Computed values

- ilmenite-type MgGeO₃ (R-3), +1% uniaxial strain along [0001]: mTASK CBM effective mass 0.41 m0
- Ca₂HfGeO₆ (I4/m): r2SCAN CBM effective mass 0.56 m0
- CaSnI₄ (C2/m): rev-vdW-DF2 CBM effective mass 0.40 m0
- Yb₂O₂S (P-3m1), at 6 GPa: PBEsol CBM effective mass 0.63 m0